{"compound": "zinc-blende GaP", "system": "Zn hopping between interstitial positions, +2 charge state", "method": "RPA+ on HSE06's orbitals", "three-dimensional diffusion barrier [eV]": 0.63}
{"compound": "α-quartz GeO₂", "system": "In hopping between interstitial positions, +3 charge state", "method": "r²SCAN", "migration barrier Em in the [0 0 1] direction [eV]": 0.43, "upper bound to the energy barrier for migration in three dimensions [eV]": 1.55}
{"compound": "CdTe", "space_group": "F-43m", "system": "Br migration by the interstitial mechanism, zinc-blende, charge +1", "method": "r²SCAN", "three-dimensional migration energy [eV]": 0.56}
{"compound": "orthorhombic YF₃", "system": "Al hopping between interstitial positions, +1 charge state", "method": "r²SCAN", "migration barrier Em in the [0 1 0] direction [eV]": 0.82, "upper bound to the energy barrier for migration in three dimensions [eV]": 1.03}
{"compound": "diamond-cubic Si", "system": "Ru hopping between interstitial positions, neutral, unpaired electrons: 2", "method": "RPA+ on r2SCAN's orbitals", "remark": "By the program's test, r2SCAN's top is a crossing of two electronic states, and not a smooth saddle; r2SCAN's gap at that k-point is only 0.41 eV in one structure, and the RPA is unsure at small gaps", "three-dimensional diffusion barrier [eV]": 1.11}
{"compound": "zinc-blende GaAs", "system": "Br hopping between interstitial positions, -1 charge state", "method": "RPA+ on HSE06's orbitals", "remark": "not checked against measurements", "three-dimensional diffusion barrier [eV]": 0.85}
{"compound": "BaLa3Se4", "space_group": "P63/mmc", "system": "Ba migration by the interstitial mechanism, path: the easiest", "method": "r2SCAN+rVV10 on a learned potential's paths", "migration barrier [eV]": 0.64}
{"compound": "zinc-blende AlAs", "system": "Te–vacancy pair moving on the As sublattice, neutral", "method": "HSE", "three-dimensional migration energy [eV]": 2.55, "highest transition-state energy among solute hops [eV]": 2.32}